First-principles data

| Formula | Symmetry | Case | Method | Calculated energy gap [eV] | expt. |
|---|---|---|---|---|---|
| Hf2AlN | R-3m | - | SCAN+rVV10 | 0.0 | - |
| Fe8N | - | slab model of the (101) surface, about 8 Å thick, with Al for the outermost Fe | HSE | 0.0 | - |
| (100) β-WB surface | Cmcm | 6.3 Å film | r²SCAN | 0.0 | bulk WB (β, orthorhombic Bf CrB-type, Cmcm): band gap 0 eV (metallic, no gap) |
| (110) MnFe3Ni2 surface | P4mm | 6.0 Å film | HSE | 0.0 | - |